HSE06 (partly with r2SCAN force constants) + T-matrix and Boltzmann transport gives a Cu substitutional on Al (Cu_Al) in corundum (Al₂O₃) (defect conc. 1E20/cm³, zero charge, 2 unpaired e⁻, directional avg.) (remark: the same calculation in r2SCAN missed its lab check; leaves out scattering by the defect's spin or reorientation) a lattice thermal conductivity at 300 K (with only the defect's mass change) of 33.5 W/(m K) and a lattice thermal conductivity at 300 K (with only the defect's force-constant change) of 36.5 W/(m K).

PBEsol (partly with r2SCAN force constants) + T-matrix and Boltzmann transport gives a P substitutional on In (P_In) in ZB InAs (defects of charge +2, ignoring scattering from mobile carriers) (remark: the same calculation in r2SCAN missed its lab check on dopants that give free carriers; the defect's scattering is probably a little low; the host's gap nearly or wholly closes in this functional) a lattice thermal conductivity at 300 K (1e17 defects/cm³) of 20.8 W/(m K), a lattice thermal conductivity at 300 K (1e18 defects/cm³) of 20.6 W/(m K), a lattice thermal conductivity at 300 K (1e19 defects/cm³) of 19.3 W/(m K), a lattice thermal conductivity at 300 K (1e20 defects/cm³) of 14.1 W/(m K) and a lattice thermal conductivity at 300 K (1e21 defects/cm³) of 7.39 W/(m K).

PBEsol (partly with r2SCAN force constants) + T-matrix and Boltzmann transport predicts that a Co substitutional on B (Co_B) in zinc-blende BP (net charge: +1, unpaired electrons: 1, free-carrier scattering omitted) (remark: the same calculation in r2SCAN missed its lab check on dopants that give free carriers; leaves out scattering by the defect's spin or reorientation; rough, as its spin state depends on the k-points) has a lattice thermal conductivity at 300 K (1e17 defects/cm³) of 484 W/(m K), a lattice thermal conductivity at 300 K (1e18 defects/cm³) of 427 W/(m K), a lattice thermal conductivity at 300 K (1e19 defects/cm³) of 266 W/(m K) and a lattice thermal conductivity at 300 K (1e20 defects/cm³) of 99.1 W/(m K).

HSE06 (partly with r2SCAN force constants) + T-matrix and Boltzmann transport predicts that an O substitutional on C (O_C) in 4H-SiC (4H structure, h site of the C sublattice, defect charge +1, 1 unpaired e⁻, scattering by free carriers omitted, mean over directions) (remark: the same calculation in r2SCAN missed its lab check on dopants that give free carriers; the defect's scattering is probably a little low; leaves out scattering by the defect's spin or reorientation; rough, as it's largely extrapolated to long waves; from a small supercell, whose images affect the defect strongly) has a lattice thermal conductivity at 300 K (1e21 defects/cm³) of 88.7 W/(m K).

r2SCAN + T-matrix and Boltzmann transport gives As on Mg's site in MgO (space group Fm-3m) (charge +3, no free-carrier scattering, 1e20 defects/cm³) (remark: this method missed its lab check on dopants that give free carriers) a lattice thermal conductivity at 300 K (with only the defect's mass change) of 45.2 W/(m K).

HSE06 (partly with r2SCAN force constants) + T-matrix and Boltzmann transport predicts that a Mg substitutional on Zr (Mg_Zr) in monoclinic ZrO₂ (space group P2₁/c) (defects of charge -2 at 1 x 10^20 /cm^3, no scattering by free electrons or holes, axis convention c > b > a) (remark: the same calculation in r2SCAN missed its lab check on dopants that give free carriers; the defect's scattering is probably a little low; the host's anharmonic force constants fit less well than usual) has a lattice thermal conductivity at 300 K (along a) of 9.27 W/(m K), a lattice thermal conductivity at 300 K (along b) of 11.1 W/(m K) and a lattice thermal conductivity at 300 K (perpendicular to a and b) of 8.31 W/(m K).

r2SCAN + T-matrix and Boltzmann transport predicts that a F substitutional on O (F_O) in beta-Ga₂O₃ (space group C2/m) (O_3c site (2 oct. Ga nearest neighbors), charge +1 e, defect conc. 1E20/cm³, w/o free-carrier scattering, cell edges b < c < a) (remark: this method missed its lab check on dopants that give free carriers; the defect's scattering is probably a little low) has a lattice thermal conductivity at 300 K (along a) of 13.7 W/(m K), a lattice thermal conductivity at 300 K (along b) of 21.6 W/(m K) and a lattice thermal conductivity at 300 K (perpendicular to a and b) of 17.6 W/(m K).

PBEsol (partly with r2SCAN force constants) + T-matrix and Boltzmann transport gives a Zn substitutional on Ga (Zn_Ga) in zinc-blende GaP (space group F4̄3m) (charge state -1, free-carrier scattering neglected, defect concentration 1 × 10²⁰ cm⁻³) (remark: the same calculation in r2SCAN missed its lab check on dopants that give free carriers; the defect's scattering is probably a little low) a lattice thermal conductivity at 300 K (free paths limited by boundaries to 20 nm) of 7.78 W/(m K), a lattice thermal conductivity at 300 K (free paths limited by boundaries to 100 nm) of 20.3 W/(m K) and a lattice thermal conductivity at 300 K (free paths limited by boundaries to 1000 nm) of 50.1 W/(m K).

r2SCAN + T-matrix and Boltzmann transport gives a Hf substitutional on Be (Hf_Be) in wurtzite BeO (q = +2, w/o free-carrier scattering, directional avg.) (remark: this method missed its lab check on dopants that give free carriers; the defect's scattering is probably a little low; rough, as an atom is too loosely held to be harmonic) a lattice thermal conductivity at 300 K (1e17 defects/cm³) of 352 W/(m K), a lattice thermal conductivity at 300 K (1e18 defects/cm³) of 340 W/(m K), a lattice thermal conductivity at 300 K (1e19 defects/cm³) of 278 W/(m K), a lattice thermal conductivity at 300 K (1e20 defects/cm³) of 120 W/(m K) and a lattice thermal conductivity at 300 K (1e21 defects/cm³) of 23.3 W/(m K).

PBEsol (partly with r2SCAN force constants) + T-matrix and Boltzmann transport gives Cr on In's site in bixbyite In2O3 (space group Ia-3) (C2-symmetric In site, charge +1, 2 unpaired electrons, no free-carrier scattering, 1e20 defects/cm³) (remark: the same calculation in r2SCAN missed its lab check on dopants that give free carriers; leaves out scattering by the defect's spin or reorientation) a lattice thermal conductivity at 300 K (with only the defect's mass change) of 12.5 W/(m K).

r2SCAN + T-matrix and Boltzmann transport predicts that a Ta substitutional on Hf (Ta_Hf) in monoclinic HfO₂ (space group P2₁/c) (charge state +1, free-carrier scattering neglected, defect concentration 1 × 10²⁰ cm⁻³, directionally averaged) (remark: this method missed its lab check on dopants that give free carriers; the defect's scattering is probably a little low; the change in the bonds probably reaches beyond the atoms calculated; the host's anharmonic force constants fit less well than usual) has a lattice thermal conductivity at 300 K (free paths limited by boundaries to 20 nm) of 5.31 W/(m K), a lattice thermal conductivity at 300 K (free paths limited by boundaries to 100 nm) of 8.30 W/(m K) and a lattice thermal conductivity at 300 K (free paths limited by boundaries to 1000 nm) of 11.5 W/(m K).

HSE06 (partly with r2SCAN force constants) + T-matrix and Boltzmann transport predicts that a W substitutional on B (W_B) in cubic BAs (q = -1, W relaxed off-site to a vacancy–interstitial-like geometry, no electron–phonon scattering, defect density 1e20 cm⁻³) (remark: the same calculation in r2SCAN missed its lab check on dopants that give free carriers; rough, as its electronic state depends on the k-points; rough, as it relaxed to another structure than r2SCAN's; that move may be an artifact of one k-point) has a lattice thermal conductivity at 300 K (with only the defect's mass change) of 126 W/(m K) and a lattice thermal conductivity at 300 K (with only the defect's force-constant change) of 92.4 W/(m K).

PBEsol (partly with r2SCAN force constants) + T-matrix and Boltzmann transport predicts that interstitial Mg in wurtzite GaN (space group P63mc) (charge +2, no free-carrier scattering, 1e20 defects/cm³, averaged over directions) (remark: the same calculation in r2SCAN missed its lab check on dopants that give free carriers; the defect's scattering is probably a little low) has a lattice thermal conductivity at 300 K (with only the defect's force-constant change, as if it had no mass) of 117 W/(m K).

HSE06 (partly with r2SCAN force constants) + T-matrix and Boltzmann transport predicts that substitutional Cu (Cu_Si) in diamond cubic Si (charge state -1, free-carrier scattering neglected, defect concentration 1 × 10²⁰ cm⁻³) (remark: the same calculation in r2SCAN missed its lab check on dopants that give free carriers; rough, as its electronic state depends on the k-points; the force constants are rough) has a lattice thermal conductivity at 300 K (free paths limited by boundaries to 20 nm) of 11.8 W/(m K), a lattice thermal conductivity at 300 K (free paths limited by boundaries to 100 nm) of 20.1 W/(m K) and a lattice thermal conductivity at 300 K (free paths limited by boundaries to 1000 nm) of 27.3 W/(m K).

HSE06 (partly with r2SCAN force constants) + T-matrix and Boltzmann transport predicts that Y on Al's site in wurtzite AlN (space group P63mc) (neutral, averaged over directions) (remark: the same calculation in r2SCAN missed its lab check) has a lattice thermal conductivity at 300 K (1e17 defects/cm³) of 338 W/(m K), a lattice thermal conductivity at 300 K (1e18 defects/cm³) of 323 W/(m K), a lattice thermal conductivity at 300 K (1e19 defects/cm³) of 258 W/(m K), a lattice thermal conductivity at 300 K (1e20 defects/cm³) of 133 W/(m K) and a lattice thermal conductivity at 300 K (1e21 defects/cm³) of 41.9 W/(m K).

r2SCAN + T-matrix and Boltzmann transport gives a H substitutional on N (H_N) in c-BN (charge state +2, free-carrier scattering neglected, defect concentration 1 × 10²⁰ cm⁻³) (remark: this method missed its lab check on dopants that give free carriers; the defect's scattering is probably a little low) a lattice thermal conductivity at 300 K (with only the defect's force-constant change) of 377 W/(m K).

r2SCAN + T-matrix and Boltzmann transport gives Ti on Ge's site in diamond-cubic Ge (space group Fd-3m) (neutral) (remark: this method missed its lab check) a lattice thermal conductivity at 300 K (1e17 defects/cm³) of 60.3 W/(m K), a lattice thermal conductivity at 300 K (1e18 defects/cm³) of 59.4 W/(m K), a lattice thermal conductivity at 300 K (1e19 defects/cm³) of 53.3 W/(m K), a lattice thermal conductivity at 300 K (1e20 defects/cm³) of 34.6 W/(m K) and a lattice thermal conductivity at 300 K (1e21 defects/cm³) of 14.2 W/(m K).

HSE06 (partly with r2SCAN force constants) + T-matrix and Boltzmann transport gives a C substitutional on N (C_N) in beta-Si₃N₄ (N 2c site on the threefold axis, -1 charge state, free-carrier scattering neglected, defect concentration 1 × 10²⁰ cm⁻³) (remark: the same calculation in r2SCAN missed its lab check on dopants that give free carriers; the defect's scattering is probably a little low; the change in the bonds probably reaches beyond the atoms calculated; this method makes the pure crystal's conductivity far too high) a lattice thermal conductivity at 300 K (perpendicular to c) of 127 W/(m K) and a lattice thermal conductivity at 300 K (along c) of 282 W/(m K).

HSE06 (partly with r2SCAN force constants) + T-matrix and Boltzmann transport gives Ge on In's site in wurtzite InN (space group P63mc) (charge +1, no free-carrier scattering, 1e20 defects/cm³, averaged over directions) (remark: the same calculation in r2SCAN missed its lab check on dopants that give free carriers) a lattice thermal conductivity at 300 K (with only the defect's mass change) of 98.6 W/(m K).

HSE06 (partly with r2SCAN force constants) + T-matrix and Boltzmann transport predicts that a Ge substitutional on Zn (Ge_Zn) in B4 ZnO (charge state +2, free-carrier scattering neglected, defect concentration 1 × 10²⁰ cm⁻³, directionally averaged) (remark: the same calculation in r2SCAN missed its lab check on dopants that give free carriers) has a lattice thermal conductivity at 300 K (with only the defect's mass change) of 53.9 W/(m K).

HSE06 (partly with r2SCAN force constants) + T-matrix and Boltzmann transport gives a Na substitutional on Ga (Na_Ga) in ZnInGaO₄ (space group R3m) (ordered approximant, net defect charge -2 e, 1×10²⁶ defects/m³, e-ph scattering omitted) (remark: the same calculation in r2SCAN missed its lab check on dopants that give free carriers; the defect's scattering is probably a little low; the real, disordered material conducts heat much less well) a lattice thermal conductivity at 300 K (perpendicular to c) of 24.2 W/(m K) and a lattice thermal conductivity at 300 K (along c) of 17.4 W/(m K).

r2SCAN + T-matrix and Boltzmann transport gives a Co substitutional on Ge (Co_Ge) in zinc-blende Ge₀.₅Si₀.₅ (ordered approximant, net defect charge -1 e, 1×10²⁶ defects/m³, e-ph scattering omitted) (remark: this method missed its lab check on dopants that give free carriers; rough, as its electronic state depends on the k-points; the real, disordered material conducts heat much less well; rough, as its distortion may be an artifact of one k-point) a lattice thermal conductivity at 300 K (free paths limited by boundaries to 20 nm) of 7.57 W/(m K), a lattice thermal conductivity at 300 K (free paths limited by boundaries to 100 nm) of 14.6 W/(m K) and a lattice thermal conductivity at 300 K (free paths limited by boundaries to 1000 nm) of 22.0 W/(m K).

PBEsol (partly with r2SCAN force constants) + T-matrix and Boltzmann transport predicts that Fe on Ga's site in zinc-blende GaAs (space group F-43m) (neutral, 5 unpaired electrons, 1e20 defects/cm³) (remark: the same calculation in r2SCAN missed its lab check; leaves out scattering by the defect's spin or reorientation; the change in the bonds probably reaches beyond the atoms calculated) has a lattice thermal conductivity at 300 K (with only the defect's mass change) of 35.4 W/(m K) and a lattice thermal conductivity at 300 K (with only the defect's force-constant change) of 29.1 W/(m K).

r2SCAN + T-matrix and Boltzmann transport predicts that a Ge substitutional on P (Ge_P) in zinc-blende AlP (space group F4̄3m) (charge state -1, free-carrier scattering neglected, defect concentration 1 × 10²⁰ cm⁻³) (remark: this method missed its lab check on dopants that give free carriers; the defect's scattering is probably a little low) has a lattice thermal conductivity at 300 K (free paths limited by boundaries to 20 nm) of 11.4 W/(m K), a lattice thermal conductivity at 300 K (free paths limited by boundaries to 100 nm) of 23.4 W/(m K) and a lattice thermal conductivity at 300 K (free paths limited by boundaries to 1000 nm) of 40.0 W/(m K).

PBEsol (partly with r2SCAN force constants) + T-matrix and Boltzmann transport predicts that a Te substitutional on Sb (Te_Sb) in zinc-blende GaSb (charge state +1, free-carrier scattering neglected, defect concentration 1 × 10²⁰ cm⁻³) (remark: the same calculation in r2SCAN missed its lab check on dopants that give free carriers; the defect's scattering is probably a little low; the host's gap nearly or wholly closes in this functional) has a lattice thermal conductivity at 300 K (free paths limited by boundaries to 20 nm) of 3.89 W/(m K), a lattice thermal conductivity at 300 K (free paths limited by boundaries to 100 nm) of 8.63 W/(m K) and a lattice thermal conductivity at 300 K (free paths limited by boundaries to 1000 nm) of 17.4 W/(m K).